non-crystalline InGaZnO4, Ga atom (bonded to 4 O; 3.28 Å from the defect) at an O vacancy holding one H (charge -1; as H on metal; the missing O was bonded to 3 In and 1 Ga; nearest metals Ga at 1.5 Å, Zn at 1.9 Å, Ga at 2.2 Å, Zn at 3.2 Å and Ga at 3.3 Å) / DFT-r2SCAN (remark: not checked against measurements; a learned potential made the glass; metals trap two of the electrons, and in HSE06 such forms are almost never as stable as charge +1; without the cell's charged background, about 0.2 eV higher per unit of positive charge; with the core hole its sign may differ) / ΔEB(Ga 1s, initial state) with respect to the pristine-film Ga average: 0.03 eV / defect-induced initial-state shift in the Ga 1s binding energy of the same atom: 0.00 eV